Simulation summary

ωB97M-V//PBE0-D3(BJ) predicts that the gas-phase reaction ZnEt2(NH3) → ZnEt2 + NH3 (remark: not checked against measurements) has a ΔH_diss(298 K) of the bond of 32.0 kJ/mol, a free energy change ΔG for the reaction at 298 K, 1 bar of -8 kJ/mol, a free energy change ΔG for the reaction at 500 K, 1 bar of -36 kJ/mol and a free energy change ΔG for the reaction at 700 K, 1 bar of -64 kJ/mol.
CCSD(T)//PBE0-D3(BJ) gives the gas-phase reaction GeH3(hmds) → GeH3 + hmds (hmds: bis(trimethylsilyl)amido) (remark: not checked against measurements) a ΔH_diss(298 K) of the bond of 378.0 kJ/mol.
ωB97M(2)//PBE0-D3(BJ) predicts that the gas-phase reaction Mo(OtBu)5 → Mo(OtBu)4 + OtBu (remark: not checked against measurements; a ground state's spin is unsure) has a ΔH_diss(298 K) of the bond of 272.5 kJ/mol.
ωB97M-V//PBE0-D3(BJ) gives the gas-phase reaction GeMe3Et → GeMe3 + Et a ΔH_diss(298 K) of the bond of 319.6 kJ/mol, a free energy change ΔG for the reaction at 298 K, 1 bar of 264 kJ/mol, a free energy change ΔG for the reaction at 500 K, 1 bar of 226 kJ/mol and a free energy change ΔG for the reaction at 700 K, 1 bar of 188 kJ/mol.
CCSD(T)//PBE0-D3(BJ) gives the gas-phase reaction B(NHMe)3 → B(NHMe)2 + NHMe (remark: not checked against measurements) a ΔH_diss(298 K) of the bond of 491.0 kJ/mol.
CCSD(T)//PBE0-D3(BJ) predicts that the gas-phase reaction BCl2(NC4H8) → BCl2 + NC4H8 (NC4H8: pyrrolidino) (remark: not checked against measurements) has a ΔH_diss(298 K) of the bond of 525.5 kJ/mol.
r2SCAN-D4//PBE0-D3(BJ) gives the gas-phase reaction Ag(dmamp) → Ag + dmamp (dmamp: 1-dimethylamino-2-methyl-2-propoxo) (remark: not checked against measurements) a ΔH_diss(298 K) of the bond of 187.6 kJ/mol.
ωB97M-V//PBE0-D3(BJ) gives the gas-phase reaction LaCp2(NEt2) → LaCp2 + NEt2 (remark: not checked against measurements) a ΔH_diss(298 K) of the bond of 352.9 kJ/mol, a free energy change ΔG for the reaction at 298 K, 1 bar of 300 kJ/mol, a free energy change ΔG for the reaction at 500 K, 1 bar of 262 kJ/mol and a free energy change ΔG for the reaction at 700 K, 1 bar of 223 kJ/mol.
PBE0-D3(BJ) gives the gas-phase reaction Y(iPr-amd)3 → Y(iPr-amd)2 + iPr-amd (iPr-amd: N,N'-diisopropylacetamidinato) (remark: not checked against measurements; the functionals disagree widely) a ΔH_diss(298 K) of the bond of 480.4 kJ/mol and a reaction entropy change at 298 K, 1 bar of 234 J/(mol K).
ωB97M(2)//PBE0-D3(BJ) predicts that the gas-phase reaction Zn(acac)2(thf) → Zn(acac)2 + THF (acac: acetylacetonato, thf: tetrahydrofuran) (remark: not checked against measurements) has a ΔH_diss(298 K) of the bond of 27.3 kJ/mol.
PBE0-D3(BJ) gives the gas-phase reaction AlMeCl2(py) → AlMeCl2 + pyridine (py: pyridine) (remark: this method missed its lab check) a ΔH_diss(298 K) of the bond of 147.7 kJ/mol and a reaction entropy change at 298 K, 1 bar of 166 J/(mol K).
PBE0-D3(BJ) gives the gas-phase reaction PbF4 → PbF3 + F a ΔH_diss(298 K) of the bond of 285.2 kJ/mol and a reaction entropy change at 298 K, 1 bar of 149 J/(mol K).
PBE0-D3(BJ) gives the gas-phase reaction TaF4(NiPr2) → TaF4 + NiPr2 (remark: not checked against measurements) a ΔH_diss(298 K) of the bond of 346.3 kJ/mol and a reaction entropy change at 298 K, 1 bar of 196 J/(mol K).
ωB97M(2)//PBE0-D3(BJ) predicts that the gas-phase reaction In(vinyl)Cl2 → InCl2 + vinyl (remark: not checked against measurements) has a ΔH_diss(298 K) of the bond of 297.6 kJ/mol.
r2SCAN-D4//PBE0-D3(BJ) predicts that the gas-phase reaction InPh3 → InPh2 + Ph (remark: not checked against measurements) has a ΔH_diss(298 K) of the bond of 280.9 kJ/mol.
ωB97M-V//PBE0-D3(BJ) predicts that the gas-phase reaction BMe3 → BMe2 + Me (remark: not checked against measurements) has a ΔH_diss(298 K) of the bond of 439.2 kJ/mol, a free energy change ΔG for the reaction at 298 K, 1 bar of 390 kJ/mol, a free energy change ΔG for the reaction at 500 K, 1 bar of 355 kJ/mol and a free energy change ΔG for the reaction at 700 K, 1 bar of 320 kJ/mol.